crystal	symmetry	system	method	remark	result
h-BN	P63/mmc	B-site C next to B-site Al, at the measured lattice, charge 0, spin 1/2, about C1 symmetry, nucleus: C with 3 N at 1.37 to 1.43 Å, part of the defect and with the most spin	DD-PBE0 on HSE06 geometries	-	isotropic HFCC for ¹³C 131 MHz; ¹³C anisotropic hyperfine parameter b (A∥ = a + 2b) 65.0 MHz; atomic spin population (Voronoi partitioning) 0.540 electrons
Re(0001) with a terrace O density of 3.8 per nm²	-	etch step *ReO2 + *O → ReO3(g) (the Re is an adatom, and takes O from the terrace), 1.05 nm² surface cell	r2SCAN+rVV10	not checked against measurements; a higher saddle may lie on the way; the open-shell product is less sure	max_(i<j) (E_j − E_i) along the reaction path, including desorption 5.42 eV
the reaction CH3CH(CH3)OH* → CH3C(CH3)OH* + H* on Mo(110) precovered with 1.7 PhEt per nm²	-	1.75 nm² cell, PhEt: ethylbenzene	harmonic transition-state theory on RPBE//rev-vdW-DF2	the search may have missed a lower arrangement of the layer; may be too fast, as any rise to the separated fragments isn't counted; the reactant is unbound in this method, so this means little	log10 of the forward rate coefficient in s⁻¹ at 200 °C 0.8; log10 of the forward rate coefficient in s⁻¹ at 300 °C 2.9; log10 of the forward rate coefficient in s⁻¹ at 400 °C 4.4
a-In-Zn-O (cation ratio In:Zn = 1:2)	-	Zn atom (neighbours O at 1.96, 2.02, 2.02 and 2.07 Å; nearest metal Zn at 3.17 Å; 2.24 Å from the defect) at interstitial H (charge +1; as a hydroxyl; nearest metals Zn at 2.2 Å, Zn at 2.5 Å, In at 2.6 Å, In at 2.6 Å and In at 2.8 Å)	r2SCAN	such values missed their lab check; a learned potential made the glass	⁶⁷Zn NMR quadrupolar coupling parameter C_Q -13.8 MHz; η_Q 0.84
CH2CHCH2 on Ni-terminated δ-Ni2Si(100) (b < a < c setting) with 13.4 Si nm⁻² preadsorbed	-	surface cell area 1.05 nm²	optB88-vdW//rev-vdW-DF2	the same calculation in rev-vdW-DF2 missed its lab check on clean surfaces	formation energy referenced to gas-phase CH4 and H2 1.71 eV; coverage-induced change in adsorption energy from the clean surface (positive if weaker) -0.24 eV
Si0.5Ge0.5(100)-2×1 with one H saturating the dangling bond of each dimer atom	-	etch step (*Ge)GeH3 + *Ge-H → *Ge + *Ge + GeH4(g) (GeH4 leaving, with a neighbour's H; once the site has reacted with 2 H2), 1.22 nm² surface cell	r2SCAN+rVV10	one random arrangement of the alloy	ZPE correction to the activation barrier -0.10 eV
isolated W adatom on Cu(111) with 25% Mo in the top layer	-	-	PBEsol	the adatom is metastable, as it's lower once it enters or rearranges the surface; the adatom is partly embedded, or the surface buckles under it; the added element's arrangement is assumed	nearest-neighbour distance to Mo at the preferred adsorption site 2.16 Å; elevation above the unadsorbed surface's outermost atom at the energetically lowest site 1.45 Å; Bader charge at the preferred adsorption site 0.22 e; adatom local spin magnetic moment, magnitude, by Hirshfeld analysis at the energetically most favorable site 0.01 μ_B
wurtzite GaN	P63mc	Cd on Ga's site next to Mg on Ga's site, charge -1, spin 1/2, about Cs symmetry, nucleus: N with 2 Ga at 1.91 Å, 1 Mg at 2.05 Å and 1 Cd at 2.25 Å, with the most spin	r2SCAN on HSE06 geometries	in a test radical the isotropic part was over 25% off the all-electron value	¹⁴N isotropic hyperfine coupling constant 34.6 MHz; ¹⁴N dipolar HFCC A_dip (A∥ = A_iso + 2A_dip) 26.5 MHz
Ir(111) surface with a quarter monolayer of fcc-hollow O ((2×2) ordered) after taking up 23.6 F per nm²	-	removal of one surface atom as IrF4(g), 1.02 nm² surface cell	RPBE//r2SCAN+rVV10	not checked against measurements; a rebuilt layer, which a real surface needn't reach; an upper bound	minimum removal energy over the sites sampled, any ligands coming from the surface -0.44 eV
amorphous InGaZnO4	-	O atom (bonded to 1 In and 2 Ga; 2.67 Å from the defect) at an O vacancy holding one H (charge -1; as H on metal; the missing O was bonded to 2 In, 1 Ga and 1 Zn; nearest metals In at 1.8 Å, Zn at 1.9 Å, Ga at 2.3 Å, In at 2.6 Å and Zn at 3.0 Å)	HSE06 on r2SCAN geometries	such values missed their lab check; a learned potential made the glass; it may ionize in a larger cell; metals trap two of the electrons, and in HSE06 such forms are almost never as stable as charge +1	nuclear quadrupole coupling constant C_Q of ¹⁷O 6.24 MHz
Si(100)-(2×1) saturated with coadsorbed NH2 and H (one of each per dimer, NH2 in a same-side arrangement along the row)	-	etch step (*Si)2(*SiH)Si(NH2) + HF(g) + HF(g) → (*Si)(*SiH)SiF(NH2) + *SiH + HF(g) (HF breaking the Si-Si back bond, with a second HF as the proton's relay), 1.18 nm² surface cell	r2SCAN+rVV10	this method missed its lab check on barriers; a higher saddle may lie on the way; a lower path may exist; the relay never takes the proton	barrier height ΔE‡ above the adsorbed pre-reaction complex 2.10 eV; transition state energy E_TS referenced to the free reactants 0.40 eV; reverse barrier from an intermediate 1.60 eV
defect complex of Si_Al and H near the interface of amorphous Al2O3 on amorphous InGaZnO4	-	at a depth of 0.9 Å in amorphous Al2O3 from interface 1	HSE06	one site in one model	integrated spin density in charge state 0 0.00 μ_B